First-principles data

Q: What does PET-OMAD-S (machine-learned potential) give for WMoSi4 in Cmmm?
A: The mean atomic volume is 13.3 A^3/atom.

Task: estimate the DFT-PBE result for Hf2CrN3 in P-3m1.
Answer: formation energy from the elements -1.29 eV atom⁻¹

Task: estimate the DFT-r2SCAN result for a neutral phosphorus vacancy (VP) (site 1 of 2) in a sheet of AgP2BiSe6 (30-atom cell, from the pure elements) (remark: doubtful: it includes the strain energy of another functional's geometry).
Answer: E_form 3.04 eV

Task: estimate the MEAM (force field) result for PdNi in P-6m2.
Answer: mean atomic volume 13.2 A^3/atom